Computed values

We ran r²SCAN+rVV10 on an isolated Mn adatom on a 1T-HfS2 monolayer (remark: may depend on the cell and k-mesh) and found that its shortest distance to an S atom at the transition state of the lowest-barrier hop is 2.24 Å, its height above the topmost atom of the clean surface at the saddle point of the lowest-barrier hop is 1.09 Å, its atoms-in-molecules (AIM) charge at the saddle point of the minimum-barrier hop is 0.96 e and its magnitude of the adatom's Hirshfeld spin moment at the transition state of the lowest-barrier hop is 4.14 Bohr magnetons.

We ran r²SCAN+rVV10 on an isolated C adatom on single-layer MoS2 (remark: the adatom is metastable, as it's lower once it enters or rearranges the surface) and found that its nearest S neighbor distance at the minimum-energy binding site is 1.79 Å, its z_ad − z_top(clean) at the lowest-energy site is -0.07 Å, its QTAIM (Bader) charge at the minimum-energy site is -0.57 e and its magnitude of the Hirshfeld atomic spin population N↑ − N↓ of the adatom at the minimum-energy site is 0.02 Bohr magnetons.